Calculated properties

Task: estimate the DD-PBE0 on HSE06 geometries result for a barium atom occupying a hafnium lattice site adjacent to a tantalum atom occupying a hafnium lattice site in monoclinic HfO$_{2}$ (space group P2$_{1}$/c, no. 14) (charge -2, spin 1/2, about C1 symmetry, nucleus: Ba with 7 O at 2.36 to 2.59 Å, part of the defect, 3.35 Å from the atom with the most spin) (remark: the isotropic part lacks core polarization).
Answer: isotropic ¹³⁷Ba hyperfine coupling a -2.69 MHz and anisotropic ¹³⁷Ba hyperfine parameter b (A∥ = a + 2b) 0.43 MHz